Simulation summary

ordered InTe0.5S0.5 [P4/mmm] was studied in GGA-PBEsol, where its V/N equals 25.8 Å³/atom.